DFT results

1. hexagonal SnV$_3$S$_6$ [P6$_3$22]: r²SCAN centre of gravity of the occupied S 3p states with respect to the Fermi energy -3.77 eV
2. trigonal La$_3$P$_2$Se [P-3m1]: r²SCAN+rVV10 centre of gravity of the occupied Se 4p states with respect to the Fermi energy -4.07 eV
3. Np3Te4 [I-43d]: r²SCAN+rVV10 centre of gravity of the occupied Te 5p states with respect to the Fermi energy -3.91 eV
4. monoclinic AuGe$_2$Se$_2$ [C2/m]: r²SCAN+rVV10 centre of gravity of the occupied Se 4p states with respect to the Fermi energy -3.04 eV
5. rhombohedral Na$_4$MnSn$_3$S$_8$ [R-3m]: r²SCAN centre of gravity of the occupied S 3p states with respect to the Fermi energy -3.64 eV
6. tetragonal UCdBi$_2$ [P4/mmm]: r²SCAN+rVV10 centre of gravity of the occupied Bi 6s states with respect to the Fermi energy -11.09 eV, number of electrons in occupied 6p states per Bi atom 3.4, centre of gravity of the occupied Bi 6p states with respect to the Fermi energy -2.79 eV
7. orthorhombic La$_3$GeSe$_2$ [Immm]: r²SCAN+rVV10 centre of gravity of the occupied Ge 4p states with respect to the Fermi energy -1.46 eV, number of electrons in occupied 4p states per Se atom 4.5, centre of gravity of the occupied Se 4p states with respect to the Fermi energy -4.11 eV
8. monoclinic Th$_2$BeSiC [P2$_1$/m]: r²SCAN centre of gravity of the occupied C 2p states with respect to the Fermi energy -2.68 eV
9. monoclinic NaAuSnTe$_2$ [P2/c]: r²SCAN+rVV10 centre of gravity of the occupied Te 5s states with respect to the Fermi energy -11.39 eV, number of electrons in occupied 5p states per Te atom 4.6, centre of gravity of the occupied Te 5p states with respect to the Fermi energy -2.66 eV
10. monoclinic Mg$_2$In$_3$Bi$_2$ [C2/m]: r²SCAN+rVV10 centre of gravity of the occupied Bi 6p states with respect to the Fermi energy -2.79 eV
11. monoclinic Ba$_2$GaGeAs [P2$_1$/m]: r²SCAN+rVV10 centre of gravity of the occupied As 4p states with respect to the Fermi energy -1.87 eV
12. trigonal La$_3$PSe$_2$ [P-3m1]: r²SCAN+rVV10 centre of gravity of the occupied Se 4p states with respect to the Fermi energy -4.36 eV
13. La4SiAsTe2 [P2/m]: r²SCAN+rVV10 centre of gravity of the occupied Te 5p states with respect to the Fermi energy -3.48 eV
14. Zr4AlC2P [P-6m2]: r²SCAN centre of gravity of the occupied P 3p states with respect to the Fermi energy -2.87 eV
15. rhombohedral Y$_8$SiP$_3$Te$_4$ [R-3m]: r²SCAN+rVV10 centre of gravity of the occupied Te 5s states with respect to the Fermi energy -12.30 eV, number of electrons in occupied 5p states per Te atom 4.6, centre of gravity of the occupied Te 5p states with respect to the Fermi energy -3.91 eV
16. Rb3Tl2S4 [C2/c]: r²SCAN+rVV10 centre of gravity of the occupied S 3p states with respect to the Fermi energy -2.69 eV
17. tetragonal LaAsS [I4/mmm]: r²SCAN centre of gravity of the occupied As 4p states with respect to the Fermi energy -2.37 eV, number of electrons in occupied 3p states per S atom 4.7, centre of gravity of the occupied S 3p states with respect to the Fermi energy -2.59 eV
18. orthorhombic Ba$_2$LaSnSe$_5$ [Cmc2$_1$]: r²SCAN+rVV10 centre of gravity of the occupied Sn 5s states with respect to the Fermi energy -7.51 eV, number of electrons in occupied 5p states per Sn atom 2.0, number of electrons in occupied 4p states per Se atom 4.9, centre of gravity of the occupied Se 4p states with respect to the Fermi energy -3.05 eV
19. LaPd3Se4 [Pm-3n]: r²SCAN centre of gravity of the occupied Se 4p states with respect to the Fermi energy -3.67 eV
20. rhombohedral Ac$_2$Ni$_2$Se [R-3m]: r²SCAN+rVV10 centre of gravity of the occupied Se 4p states with respect to the Fermi energy -3.79 eV
21. monoclinic La$_4$SiBiTe$_2$ [P2/m]: r²SCAN+rVV10 centre of gravity of the occupied Te 5p states with respect to the Fermi energy -3.59 eV
22. orthorhombic RaYbAgSe$_3$ [Cmcm]: r²SCAN+rVV10 centre of gravity of the occupied Se 4p states with respect to the Fermi energy -2.00 eV
23. trigonal NaLaCu$_2$P$_2$ [P-3m1]: r²SCAN centre of gravity of the occupied P 3p states with respect to the Fermi energy -3.05 eV
24. rhombohedral Na$_2$TlHgCl$_6$ [R3]: r²SCAN+rVV10 centre of gravity of the occupied Cl 3p states with respect to the Fermi energy -2.91 eV
25. tetragonal Y$_2$Ni$_3$PdP$_4$ [P-4m2]: r²SCAN centre of gravity of the occupied P 3p states with respect to the Fermi energy -4.84 eV
26. monoclinic Cu$_2$InTe$_3$ [Cc]: r²SCAN+rVV10 centre of gravity of the occupied Te 5s states with respect to the Fermi energy -11.38 eV, number of electrons in occupied 5p states per Te atom 4.5, centre of gravity of the occupied Te 5p states with respect to the Fermi energy -2.92 eV
27. ScNiBC [P4/nmm]: r²SCAN centre of gravity of the occupied C 2p states with respect to the Fermi energy -2.99 eV
28. CuCoAlSe4 [P4122]: r²SCAN centre of gravity of the occupied Se 4p states with respect to the Fermi energy -3.16 eV
29. monoclinic Bi$_7$Cu$_4$S$_{12}$ [C2/m]: r²SCAN centre of gravity of the occupied S 3p states with respect to the Fermi energy -4.42 eV
30. tetragonal Hg$_2$PaBr$_5$ [I4/mmm]: r²SCAN+rVV10 centre of gravity of the occupied Br 4p states with respect to the Fermi energy -3.41 eV
31. monoclinic InTi$_5$Te$_8$ [C2/m]: r²SCAN+rVV10 centre of gravity of the occupied Te 5s states with respect to the Fermi energy -11.67 eV, number of electrons in occupied 5p states per Te atom 4.5, centre of gravity of the occupied Te 5p states with respect to the Fermi energy -3.31 eV
32. rhombohedral Mn$_4$GeS$_8$ [R-3m]: r²SCAN centre of gravity of the occupied S 3p states with respect to the Fermi energy -3.71 eV